Relaxed structures from a DFT study of an In vacancy near the interface of Al2O3 on cation-terminated In0.5Ga0.5As(001)

They can include metastable forms and reference structures, such as a clean host or a free molecule. Learned potentials proposed many of the starting structures, and made any amorphous part.

A periodic cell (Al116As96Ga56H4In55O196, charge +1), relaxed in HSE06:
523
Lattice="11.849 11.7451 0 -11.849 11.7451 0 0.4268 0.5867 31.418" pbc="T T T"
In -5.351 5.718 0.016
In -5.344 17.349 0.026
O 7.837 10.524 0.144
O -3.952 10.701 0.087
In -11.324 11.812 0.144
In 0.466 11.854 0.081
Ga -2.755 14.888 0.101
Ga 2.648 15.09 0.203
In -0.396 18.315 0.24
Ga 2.597 3.299 0.347
In -5.706 11.857 0.435
In 6.085 11.703 0.512
In -0.954 6.535 0.563
Ga 2.853 9.089 0.844
Ga 8.943 9.198 0.823
Ga -2.904 9.381 0.833
Ga -8.865 9.162 0.881
As 4.377 4.725 1.523
As 7.683 13.544 1.467
As 4.407 16.52 1.482
As -4.347 7.569 1.714
As -4.188 13.569 1.676
As -1.56 16.455 1.66
As 1.462 7.369 1.75
As 10.586 10.688 1.821
As 1.722 13.427 1.8
As -4.323 19.158 1.772
As 1.591 19.191 1.797
As -1.272 10.794 1.909
As 1.633 1.702 2.028
As 4.382 10.55 2.03
As -7.399 10.687 2.015
Ga -2.621 6.301 2.924
In 6.032 15.078 2.971
As 0.084 3.255 3.121
Ga 3.043 6.089 3.14
Ga 9.127 12.146 3.078
In -5.905 15.021 3.088
In 0.096 14.965 3.109
Ga -2.789 12.134 3.244
Ga 3.151 17.832 3.188
In 6.013 8.941 3.293
In -5.833 9.022 3.306
In 0.196 9.132 3.278
Ga -2.921 17.801 3.257
In 0.142 20.815 3.296
Ga 3.069 12.137 3.382
Ga -8.795 12.074 3.495
As -4.039 4.706 4.403
As 7.712 10.575 4.545
As -1.32 1.843 4.621
As 1.673 4.488 4.608
As -4.159 10.548 4.638
As 4.581 13.596 4.644
As 1.741 16.376 4.619
As 4.338 7.544 4.726
As -7.435 7.574 4.726
As -1.451 7.655 4.664
As -1.488 13.606 4.718
As -4.294 16.363 4.701
As -1.503 19.312 4.668
As -10.1 10.466 4.805
As 1.754 10.584 4.775
As -7.314 13.536 4.755
Ga -2.801 3.288 6.046
In -5.669 6.095 6.005
In 0.125 6.112 6.066
Ga -2.821 9.098 6.148
Ga 9.003 9.091 6.099
In 6.109 12.011 6.072
In 0.099 12.07 6.145
Ga 3.136 14.979 6.127
In 0.151 17.861 6.106
In 0.147 0.258 6.164
Ga 3.088 3.157 6.199
In 6.012 6.129 6.164
Ga 3.079 9.091 6.209
In -5.74 11.981 6.16
Ga -2.88 14.975 6.202
Ga -8.74 9.028 6.259
As 7.707 13.501 7.528
As 4.531 16.449 7.549
As -1.461 4.691 7.59
As 4.417 4.673 7.636
As -4.199 7.607 7.578
As 1.697 7.577 7.597
As 7.622 7.637 7.586
As -7.368 10.547 7.644
As 10.358 10.55 7.587
As -1.472 10.574 7.615
As 4.498 10.576 7.592
As 1.748 13.513 7.592
As -1.469 16.441 7.615
As 1.703 19.314 7.648
As -10.135 13.464 7.658
As -4.204 13.47 7.663
In 6.087 14.951 9.027
In 0.104 3.212 9.093
Ga 3.066 6.143 9.094
Ga -2.827 6.159 9.063
In -5.79 9.052 9.093
In 0.101 9.067 9.061
In 6.042 9.092 9.09
Ga -8.755 11.998 9.116
Ga -2.825 12.009 9.12
Ga 3.102 12.032 9.059
Ga 9.018 12.031 9.065
In -5.819 14.95 9.099
In 0.131 14.954 9.076
Ga -2.84 17.916 9.062
Ga 3.134 17.866 9.063
In 0.095 20.818 9.073
As -4.191 4.688 10.526
As -10.165 10.539 10.546
As 1.703 10.552 10.507
As 7.651 10.554 10.542
As 4.476 13.505 10.517
As -4.207 16.449 10.534
As 1.727 16.441 10.53
As 1.687 4.701 10.557
As -1.469 7.598 10.56
As 4.453 7.593 10.55
As -4.2 10.523 10.564
As -7.409 13.49 10.573
As -1.452 13.484 10.57
As 10.378 13.475 10.566
As -1.478 19.348 10.562
As 4.469 19.32 10.562
Ga -2.832 3.236 12.009
Ga 3.054 3.233 12.004
Ga -2.852 9.039 12.032
Ga 3.036 9.054 11.961
Ga 8.989 9.056 12.02
In -5.769 12.039 12.014
In 0.131 11.995 12.046
In 6.079 12.056 12
Ga -2.829 14.986 12.002
Ga 3.084 14.971 11.978
In 0.138 17.891 12.046
Ga 3.04 20.78 11.97
In -5.761 6.136 12.057
In 0.118 6.153 12.076
In 6.069 6.153 12.055
In 11.964 12.003 12.061
As 4.429 10.524 13.345
As -7.426 10.515 13.355
As 1.672 1.818 13.486
As -1.464 4.658 13.538
As 4.441 4.671 13.48
As 1.692 7.653 13.542
As -1.496 10.499 13.486
As 10.341 10.502 13.491
As -4.197 13.556 13.475
As 1.696 13.557 13.463
As 7.649 13.556 13.48
As -1.451 16.406 13.521
As 4.455 16.404 13.477
As 1.693 19.384 13.541
As -4.169 7.581 13.571
As -4.176 19.339 13.561
Ga -8.752 12.02 14.763
Ga 3.103 12.018 14.762
Ga 3.075 6.128 14.941
In -5.837 9.139 14.879
In 6.006 9.143 14.879
Ga -2.837 12.04 14.888
Ga 9.005 12.042 14.895
Ga 3.085 17.863 14.933
In -5.853 14.947 14.989
In 6.002 14.945 15
In -0.015 20.747 15.041
In 0.098 3.231 15.092
Ga -2.801 6.072 15.077
In -0.013 9.007 15.053
In 0.115 14.968 15.067
Ga -2.799 17.82 15.056
As -10.238 10.712 16.216
As 1.62 10.711 16.222
As -4.383 10.771 16.302
As 7.462 10.77 16.306
As -7.32 13.24 16.337
As 4.541 13.227 16.338
As 4.521 7.579 16.379
As 4.523 19.32 16.374
As 1.773 4.714 16.494
As -1.457 13.356 16.474
As 10.377 13.358 16.49
As -4.185 16.294 16.515
As 7.662 16.293 16.533
As 1.79 16.442 16.479
As -1.434 7.457 16.679
As -1.434 19.197 16.664
Ga 2.916 9.061 17.425
Ga 2.913 20.803 17.408
Ga -3.081 9.116 17.498
Ga 8.771 9.111 17.487
Ga -8.772 14.662 17.644
Ga 3.099 14.653 17.642
In -5.42 6.45 17.8
In -5.421 18.187 17.794
In 0.423 0.514 18.005
In 0.425 12.256 18.008
Ga -2.964 14.57 18
Ga 8.875 14.568 18.024
O 1.55 8.011 18.176
O 1.546 19.747 18.154
In 0.514 6.202 18.317
In -5.746 12.146 18.282
In 6.104 12.139 18.291
In 0.518 17.932 18.284
O -4.454 8.164 18.396
O 7.399 8.156 18.383
O 1.625 2.135 18.603
O 1.641 13.873 18.585
O -3.989 13.248 18.929
O 7.849 13.249 18.955
O -7.513 15.091 18.962
O 4.364 15.075 18.96
H -2.198 15.456 19.023
H -2.206 3.704 19.05
O -9.006 10.023 19.087
O 2.855 10.024 19.106
O -3.076 10.164 19.12
O 8.77 10.159 19.113
O 3.376 6.031 19.539
O 3.39 17.757 19.513
Al 1.392 8.997 19.609
O -7.482 12.458 19.602
O 4.384 12.451 19.63
Al 1.381 20.734 19.584
Al 7.247 9.291 19.747
O -6.092 10.264 19.674
O 5.764 10.26 19.676
O 0.731 4.632 19.779
Al 4.585 4.85 19.806
Al -4.603 9.301 19.761
O 0.744 16.371 19.752
Al 4.603 16.583 19.801
O -5.775 17.589 19.789
O 6.09 17.579 19.79
O -0.311 21.099 19.842
O -0.3 9.356 19.864
O -0.185 11.781 19.928
O 11.647 11.784 19.925
Al 1.172 2.97 20.091
Al -1.63 10.641 20.127
Al 10.207 10.639 20.122
Al -7.781 10.799 20.14
Al 1.184 14.707 20.069
Al 4.08 10.792 20.163
O -0.031 6.97 20.475
O -0.037 18.709 20.458
Al -7.448 14.005 20.583
Al 4.418 14 20.598
Al -3.806 13.231 20.75
Al 8.039 13.235 20.776
O -0.343 14.247 20.827
O -0.354 2.512 20.862
O -5.547 13.966 20.902
O 6.313 13.971 20.947
O 2.299 20.069 20.941
Al 3.121 6.823 21.021
O 2.3 8.336 20.974
Al 3.119 18.555 20.989
O 2.621 2.944 21.108
O -2.243 12.238 21.119
O 9.593 12.24 21.129
O 2.632 14.672 21.088
O -4.626 8.211 21.201
O 7.221 8.213 21.187
Al 0.48 17.261 21.232
Al 0.48 5.527 21.261
Al -0.802 8.349 21.348
Al -0.812 20.088 21.326
Al -5.623 6.712 21.356
Al 6.222 6.72 21.359
O -2.228 9.531 21.4
O -7.072 15.781 21.391
O 4.777 15.775 21.39
O -2.228 21.279 21.4
O -3.246 14.847 21.498
O 8.603 14.852 21.535
Al -0.388 12.585 21.622
Al 11.446 12.579 21.604
O -8.638 10.641 21.79
O 3.232 10.631 21.82
O -4.471 11.946 21.924
Al -1.519 15.023 21.94
Al -5.109 15.443 21.909
Al 6.761 15.441 21.949
Al -1.521 3.303 21.979
O 2.143 5.673 22.011
O 4.581 6.939 22.002
O 7.383 11.962 21.976
O 2.142 17.406 21.987
O 4.575 18.662 21.972
O -7.513 12.955 22.174
O 4.352 12.961 22.207
O -0.862 16.652 22.225
O -0.86 4.93 22.259
O -10.587 12.681 22.388
O 1.283 12.668 22.392
Al 3.093 15.825 22.427
O -4.89 17.191 22.354
O 6.957 17.195 22.373
Al 3.096 4.096 22.45
O -1.909 7.402 22.491
Al -3.315 8.555 22.492
O 0.371 9.05 22.541
Al 2.186 9.263 22.492
O -1.933 19.137 22.457
Al -3.329 20.303 22.483
O 0.37 20.798 22.509
Al 2.189 21.005 22.452
Al -5.831 12.852 22.606
Al 6.027 12.862 22.664
Al -2.834 11.505 22.802
Al 9.01 11.514 22.831
Al -8.953 12.129 22.811
Al 2.912 12.122 22.823
O -0.949 11.438 23.023
O 10.893 11.453 23.019
O -0.829 2.371 23.314
O -0.807 14.068 23.257
O -5.291 14.454 23.356
O 6.581 14.457 23.414
Al -1.539 6.048 23.525
Al -1.555 17.773 23.468
O 1.636 3.759 23.631
O 1.631 15.484 23.593
O 2.922 19.853 23.606
O 4.172 4.774 23.717
O 2.907 8.104 23.653
O -3.256 9.971 23.657
O 8.572 9.966 23.658
O 4.176 16.491 23.7
Al 1.043 2.08 23.779
Al 3.832 6.575 23.818
O -4.194 7.698 23.848
O 7.612 7.694 23.821
Al -0.022 10.218 23.829
Al 1.06 13.801 23.791
Al 3.831 18.301 23.781
Al -0.013 21.97 23.791
O -2.979 12.918 23.948
O 8.877 12.902 24.029
Al -4.544 17.735 24.04
Al -4.578 6.01 24.062
O 1.809 10.321 24.091
O 1.812 22.069 24.057
O -2.877 16.932 24.243
O -2.878 5.189 24.265
O -5.651 12.225 24.376
O 6.213 12.227 24.446
O -9.031 13.035 24.362
O 2.825 13.015 24.376
O -0.095 18.118 24.424
O -0.073 6.348 24.5
Al -4.482 13.531 24.591
Al 7.375 13.533 24.672
Al 1.186 16.862 24.678
O 5.331 18.565 24.679
Al 1.228 5.114 24.76
O 5.285 6.814 24.779
Al -1.513 13.429 24.902
Al 10.338 13.45 24.957
Al 8.177 8.942 25.082
Al -3.627 8.957 25.088
Al 2.419 8.973 25.117
Al 2.416 20.706 25.068
O 0.264 1.452 25.229
O 0.264 13.199 25.242
Al 5.057 16.369 25.228
O 2.619 17.712 25.195
O -0.815 21.304 25.206
O 2.659 5.955 25.303
O -0.798 9.556 25.262
Al -6.805 16.448 25.274
O 6.815 16.527 25.259
O -5.036 16.551 25.253
O -5.463 9.57 25.369
O 6.365 9.553 25.423
O -2.33 7.566 25.571
O -2.38 19.326 25.562
Al -3.289 4.172 25.727
Al -3.3 15.897 25.716
Al -0.446 19.517 25.689
Al -0.414 7.767 25.755
Al -6.424 8.179 25.826
O -1.602 15.108 25.783
O -1.592 3.369 25.879
Al 5.4 8.169 25.931
Al -5.742 11.244 25.851
Al 6.126 11.233 25.917
Al -8.117 13.235 25.876
Al 3.711 13.196 25.901
O -7.214 14.807 25.987
O 4.639 14.765 25.974
O -3.999 14.274 26.058
O 7.881 14.288 26.15
O 1.27 8.308 26.244
O 3.737 8.778 26.245
O 1.253 20.076 26.203
O 3.749 20.473 26.179
O 1.081 4.305 26.341
O -2.08 12.249 26.267
O 1.032 16.067 26.265
O 9.774 12.271 26.375
O -7.246 11.828 26.535
O 4.629 11.835 26.599
O -3.24 9.706 26.689
O 8.604 9.726 26.666
Al -1.545 10.512 26.715
Al 10.302 10.495 26.654
Al 0.818 1.02 26.793
Al 0.745 12.787 26.85
O 4.488 17.127 26.841
O 4.53 5.368 26.957
Al 2.602 16.86 26.955
O -0.711 18.319 27.037
O 0.296 22.903 27.021
Al -0.347 3.645 27.126
Al 2.617 5.131 27.091
O -0.694 6.6 27.15
Al -2.449 6.687 27.081
O -5.315 7.501 27.063
O 6.583 7.479 27.108
O 0.233 11.178 27.102
O -9.412 13.249 27.124
O 2.405 13.21 27.134
Al -0.412 15.415 27.072
Al -2.475 18.408 27.059
O -4.878 12.064 27.205
O -3.158 5.091 27.257
O 6.993 12.069 27.285
O -3.122 16.797 27.263
Al -3.366 13.036 27.354
Al 8.472 13.073 27.466
Al 2.592 8.102 27.63
Al 2.629 19.83 27.562
Al 4.796 15.444 27.723
Al -6.994 15.413 27.76
O -0.225 2.015 27.854
O -0.28 13.828 27.871
O 1.933 18.2 27.933
Al -4.248 8.865 28.013
Al 7.659 8.864 28.027
Al 5.612 6.335 28.15
O 1.882 6.468 28.074
Al 5.515 18.146 28.095
O -0.992 21.168 28.134
O -1.017 9.426 28.246
O 3.058 15.569 28.165
O 3.106 3.815 28.272
Al -6.43 12.107 28.341
O 4.171 7.567 28.414
O -5.826 9.754 28.397
Al 5.422 12.172 28.395
Al 0.282 17.956 28.413
O 4.147 19.329 28.425
O -3.036 7.487 28.465
O 6.103 9.697 28.487
O -6.936 13.841 28.489
O 4.901 13.892 28.494
O -3.045 14.415 28.534
O -5.574 16.358 28.492
O 6.128 16.464 28.474
O -2.978 19.227 28.476
Al 0.457 22.039 28.51
Al 0.219 6.21 28.594
O -0.089 4.458 28.726
O 1.963 9.549 28.705
Al 0.353 10.417 28.66
Al -3.831 15.964 28.725
Al 7.84 16.208 28.688
O -0.089 16.253 28.663
O 2.038 21.235 28.674
O -2.592 12.061 28.797
Al -8.763 13.691 28.782
Al 3.07 13.716 28.762
O 8.442 14.55 28.805
O 9.28 12.231 28.952
O -8.14 11.902 29.136
O 3.731 11.933 29.177
Al 10.887 12.886 29.215
Al -1.278 13.168 29.226
Al -6.651 8.606 29.411
Al 5.199 8.561 29.439
O 8.54 9.594 29.437
Al -1.817 20.229 29.426
Al -1.906 8.481 29.48
O -3.459 9.533 29.498
O -0.342 18.969 29.643
O -5.662 7.167 29.719
O -0.095 11.793 29.738
O 0.08 23.306 29.713
O 6.169 7.101 29.776
Al -8.807 10.481 29.781
Al 3.035 10.495 29.772
Al -3.779 11.198 29.755
Al 8.086 11.203 29.799
O -5.341 12.047 29.825
O 1.673 2.054 29.942
O -0.594 7.051 29.863
O 6.532 12.065 29.863
O 1.721 13.899 29.927
Al 0.63 15.295 30.005
Al 0.592 3.47 30.063
O -0.995 2.503 30.44
O -3.601 4.846 30.398
O -3.535 16.491 30.446
O -7.637 9.402 30.594
O 4.18 9.387 30.582
O -0.966 14.448 30.556
H 4.122 15.077 30.631
Ga 9.005 14.826 30.65
H -7.848 14.81 30.847
O 1.469 16.426 31.047
O 1.393 4.526 31.183
O -1.449 8.915 31.163
O -1.419 20.485 31.166
O -9.626 10.802 31.3
O 2.143 10.785 31.255
